formula  symmetry  case  method  remark  result
ZrSiO4  I41/amd  Al on Si's site next to a vacancy of O, charge 0, spin 1/2, about Cs symmetry  DFT-HSE06  -  net spin on all the Al atoms 0.40 electrons; net spin on all the O atoms 0.30 electrons; net spin on all the Si atoms 0.01 electrons; net spin on all the Zr atoms 0.30 electrons
dissociation of adsorbed IrCl3 into adsorbed IrCl2 and adsorbed Cl on the Si-terminated (011) surface of IrSi (b < a < c setting) precovered with 8.3 I per nm²  -  1.57 nm² cell  harmonic transition-state theory on rev-vdW-DF2  this method missed its lab check on clean surfaces' barriers; the layer rearranges into a higher form than its reference, and a lower one may exist; it may split as it lands; only an estimate, as no saddle converged; may be too fast, as any rise to the separated fragments isn't counted  log10 of the forward rate constant in s⁻¹ (200 °C) 10.3; log10 of the forward rate constant in s⁻¹ (300 °C) 10.7; log10 of the forward rate constant in s⁻¹ (400 °C) 10.9
surface reaction Si3H8_ad → SiH3SiHSiH3_ad + H_ad on Si-terminated NiSi2(111) in the presence of 15.6 coadsorbed Ni per nm²  -  1.15 nm² cell  r²SCAN+rVV10//rev-vdW-DF2  the same calculation in rev-vdW-DF2 missed its lab check on clean surfaces' barriers; the barrier may be far too high, as the path may not begin at the reactant's lowest pose  energy of the transition state relative to the gas-phase reactant -3.32 eV
atomic Si adsorbate on the Rh(110) slab  -  1.6 Si atoms/nm², most stable site  rev-vdW-DF2  -  vibrational frequency of Si in the fixed host (lowest of three modes) 128 cm⁻¹; vibrational frequency of Si in the fixed host (middle of three modes) 230 cm⁻¹; vibrational frequency of Si in the fixed host (highest of three modes) 311 cm⁻¹
ferroelectric orthorhombic HfO2  -  F on the O site adjacent to the O vacancy, charge 0, spin 1/2, on the O site with 3 Hf at a mean 2.10 Å and the O site with 4 Hf at a mean 2.18 Å, about C1 symmetry, nucleus: O with 3 Hf at 2.03 to 2.12 Å, 4.37 Å from the atom with the most spin  PBEsol on HSE06 geometries  the electron may be partly the host's own  isotropic ¹⁷O hyperfine coupling a -4.68 MHz; axial ¹⁷O hyperfine coupling b (A∥ = a + 2b) -1.55 MHz; quadrupole coupling eQVzz/h of ¹⁷O 1.22 MHz; net spin on the atom (in its Voronoi cell) 0.024 electrons
reaction Ni(iPr-amd)* → Ni(CH3CH(CH2)NC(CH3)NCH(CH3)CH3)* + H* on Ni/Si-terminated NiSi(010) (axes b < a < c)  -  iPr-amd: N,N'-diisopropylacetamidinate  harmonic transition-state theory on optB88-vdW//rev-vdW-DF2  the same calculation in rev-vdW-DF2 missed its lab check on barriers; the barrier may be too low, as DFT didn't follow the whole path  log10 of the forward rate constant in s⁻¹ (200 °C) -0.4; log10 of the forward rate constant in s⁻¹ (300 °C) 1.7; log10 of the forward rate constant in s⁻¹ (400 °C) 3.2; log10 of the backward rate constant in s⁻¹ (300 °C, per site at unit coverages) -3.3
2H-WS2:F (P63/mmc, [F] = 3.7×10²⁰ cm⁻³, 1% of S sites)  -  bulk layered crystal, periodic array of neutral dopants, at the undoped r2SCAN+rVV10 lattice, site symmetry m, no spin-orbit coupling  r²SCAN on r²SCAN+rVV10 geometries  not checked against measurements; another form is close in energy, and other methods may prefer it; the conduction band edge is ill-defined  shift on doping of the lowest level into which the conduction band edge splits (minority spin) -0.066 eV; spectral weight of the lowest level into which the conduction band edge splits (minority spin) 30 %; shift on doping of the second-lowest level into which the conduction band edge splits (minority spin) 0.016 eV; spectral weight of the second-lowest level into which the conduction band edge splits (minority spin) 63 %
α-Al2O3  R-3c  Ga on the Al site adjacent to Zn on the Al site, charge +1, spin 1, about C1 symmetry, nucleus: O with 3 Al at 1.89 to 1.96 Å and 1 Zn at 2.07 Å, 2.63 Å from the atom with the most spin  DFT-HSE06  HSE06, which gave the structure, may spread the hole too far  isotropic ¹⁷O hyperfine coupling a -16.1 MHz; axial ¹⁷O hyperfine coupling b (A∥ = a + 2b) -23.7 MHz; quadrupole coupling eQVzz/h of ¹⁷O -5.22 MHz; field-gradient asymmetry η 0.45; net spin on the atom (in its Voronoi cell) 0.295 electrons; net s spin on the atom (in its PAW sphere) 0.006 electrons
Si(111), with one H on each top Si atom, after 7.8 exchanges per nm² of H for F  -  one impact of a neutral 50 eV Ar atom, incident along the normal, on a line that passes 1.72 Å from F 1.6 Å above the top and 1.72 Å from Si at the top, slab at 0 K  r²SCAN molecular dynamics  not checked against measurements; the slab is thin for this impact; one trajectory, not a mean  relaxed depth of the Ar that stays (below the host's highest atom, negative above it) 1.7 Å; distance from the Ar that stays to the nearest Si atom (after relaxing) 3.19 Å; number of the slab's bonds left broken (between the atoms that remain, after relaxing) 14; number of new bonds in the slab (between the atoms that remain, after relaxing) 19
beta-Si3N4  P63/m  N vacancy adjacent to a H interstitial, on the N site with 3 Si neighbours at a mean 1.74 Å, net spin 0 μB at charge 0 and 1 μB at charge -1, in a metastable form at charge 0  DFT-r2SCAN  one charge is never the lowest (negative U); such values missed their lab check  relaxation energy (charge 0, from the geometry of charge -1) 1.40 eV; Huang Rhys factor (charge 0, from the geometry of charge -1) 27; effective phonon energy (charge 0, along the 0/-1 configuration coordinate) 46 meV; relaxation energy (charge -1, from the geometry of charge 0) 1.40 eV; Huang Rhys factor (charge -1, from the geometry of charge 0) 30; effective phonon energy (charge -1, along the 0/-1 configuration coordinate) 41 meV
gas-phase formation of MoCl2I2 and HCl from MoCl3I and HI by protonolysis  -  -  r²SCAN-D4//ωB97X-D3(BJ)  the same calculation in ωB97M-V missed its lab check on transition metals' reaction enthalpies  reaction enthalpy at 298 K -6.1 kJ/mol
m-ZrO2  -  Ti on the Zr site adjacent to the O vacancy, charge 0, spin 1, on the O site with 3 Zr at a mean 2.09 Å, about C1 symmetry, nucleus: O with 4 Zr at 2.10 to 2.28 Å, 4.92 Å from the atom with the most spin  r²SCAN on HSE06 geometries  the sign means little, as η is near 1  quadrupole coupling eQVzz/h of ¹⁷O 0.67 MHz
vacancy-mediated diffusion of substitutional P paired with a vacancy on the Ni sublattice along the Σ3 (112)[1-10] symmetric tilt boundary of CsCl-type NiAl  -  -  DFT-PBEsol  not checked against measurements; a path might leave an antisite behind; a lower path may exist  migration barrier (along [11-1]) 2.62 eV
interstitial hydrogen near the interface between amorphous HfO2 and monolayer WSe2  -  0.4 Å into the monolayer WSe2 from interface 2, bonded to 1 O at charge +1, bonded to 1 Hf at charge -1  HISS  one site in one model; shallow levels aren't counted; its depth differs with its charge  stable charge across the gap of monolayer WSe2 1 e
single Cu adatom on Sb-substituted Ta(110) (Sb in 1/4 of the top layer)  -  -  DFT-PBEsol  not checked against measurements; the adatom is metastable, as it's lower once it enters or rearranges the surface; probably depends on the cell's size; the added element's arrangement is assumed  barrier for exchange with a surface atom 0.723 eV
zinc blende GaAs  F-43m  Fe on the Ga site, net spin 5 μB at charge 0 and 4 μB at charge -1  DD-r²SCAN + one-dimensional multiphonon theory with HSE06 coupling  other routes probably dominate; such values missed their lab check badly, and real capture can be far faster  direct multiphonon capture cross-section at 300 K (hole capture at charge -1) 6.8e-23 cm²